| Crystal | Symmetry | Functional | Result |
|---|---|---|---|
| monoclinic GaPSe₂S₂ | No. 5 | r2SCAN+rVV10 | elastic constant (C46) -1.5 GPa |
| trigonal Hf₃ZrAl₈ | No. 156 | r²SCAN | elastic constant (C11) 269 GPa; elastic constant (C12) 53.1 GPa; elastic constant (C13) 62.1 GPa; elastic constant (C33) 248 GPa; elastic constant (C44) 97.2 GPa; elastic constant (C14) 1.6 GPa |
| monoclinic AlAsSe₄ | No. 15 | r2SCAN+rVV10 | elastic constant (C11) 23.2 GPa; elastic constant (C12) 4.8 GPa; elastic constant (C13) 4.2 GPa; elastic constant (C22) 79.7 GPa; elastic constant (C23) 1.8 GPa; elastic constant (C33) 20.0 GPa |
| Mg2Rh3Ir3B4 | Pm | r²SCAN | elastic constant (C44) 124 GPa; elastic constant (C55) 94.8 GPa; elastic constant (C66) 101 GPa; elastic constant (C15) -1.6 GPa; elastic constant (C25) 0.2 GPa; elastic constant (C35) -1.3 GPa |
| Ba2Cu2VF12 | P-1 | r2SCAN+U | elastic constant (C24) 14.0 GPa; elastic constant (C25) -3.6 GPa; elastic constant (C26) -14.0 GPa; elastic constant (C34) 2.8 GPa; elastic constant (C35) 3.6 GPa; elastic constant (C36) -3.5 GPa |
| orthorhombic C₁₆H₁₂N₂O₈Zn | No. 43 | r2SCAN+rVV10 | elastic constant (C44) 15.7 GPa; elastic constant (C55) 1.2 GPa; elastic constant (C66) 4.4 GPa |
| Ru2ZrSn | P4/mmm | r²SCAN | elastic constant (C11) 316 GPa; elastic constant (C12) 145 GPa; elastic constant (C13) 148 GPa; elastic constant (C33) 325 GPa; elastic constant (C44) 102 GPa; elastic constant (C66) 129 GPa |
| trigonal CaLa₂Te₃ | No. 164 | r2SCAN+rVV10 | elastic constant (C11) 83.7 GPa; elastic constant (C12) 28.3 GPa; elastic constant (C13) 42.8 GPa; elastic constant (C33) 72.7 GPa; elastic constant (C44) 43.7 GPa; elastic constant (C14) 19.9 GPa |
| triclinic Gd₂Mo₄O₁₅ | No. 2 | r²SCAN | elastic constant (C11) 89.2 GPa; elastic constant (C12) 39.3 GPa; elastic constant (C13) 43.2 GPa; elastic constant (C22) 112 GPa; elastic constant (C23) 41.7 GPa; elastic constant (C33) 125 GPa |
| monoclinic La₈Co₃Rh | No. 8 | r²SCAN | elastic constant (C44) 13.9 GPa; elastic constant (C55) 13.3 GPa; elastic constant (C66) 12.7 GPa; elastic constant (C15) -1.0 GPa; elastic constant (C25) -0.3 GPa; elastic constant (C35) 0.9 GPa |
| tetragonal La₂PtAu₃Ga₄ | No. 115 | r²SCAN | elastic constant (C11) 157 GPa; elastic constant (C12) 62.7 GPa; elastic constant (C13) 93.8 GPa; elastic constant (C33) 141 GPa; elastic constant (C44) 35.5 GPa; elastic constant (C66) 20.8 GPa |
| tetragonal WFeRhPt | No. 119 | r²SCAN | elastic constant (C11) 366 GPa; elastic constant (C12) 239 GPa; elastic constant (C13) 194 GPa; elastic constant (C33) 467 GPa; elastic constant (C44) 162 GPa; elastic constant (C66) 233 GPa |
| CaNiZnGe2 | I-4m2 | r²SCAN | elastic constant (C11) 155 GPa; elastic constant (C12) 31.8 GPa; elastic constant (C13) 64.3 GPa; elastic constant (C33) 156 GPa; elastic constant (C44) 42.9 GPa; elastic constant (C66) 31.8 GPa |
| brannerite-type MgV₂O₆ | No. 12 | r²SCAN | elastic constant (C11) 118 GPa; elastic constant (C12) 85.5 GPa; elastic constant (C13) 22.8 GPa; elastic constant (C22) 211 GPa; elastic constant (C23) 76.2 GPa; elastic constant (C33) 85.6 GPa |
| monoclinic La₂GeSi | No. 12 | r²SCAN | elastic constant (C44) 63.9 GPa; elastic constant (C55) 44.2 GPa; elastic constant (C66) 44.1 GPa; elastic constant (C15) 11.3 GPa; elastic constant (C25) -8.0 GPa; elastic constant (C35) -0.5 GPa |
| triclinic KNa₂P₃O₆N₃H₃·2H₂O | No. 2 | r²SCAN | elastic constant (C44) 18.3 GPa; elastic constant (C55) 14.9 GPa; elastic constant (C66) 20.3 GPa; elastic constant (C14) -2.8 GPa; elastic constant (C15) -0.5 GPa; elastic constant (C16) -6.3 GPa |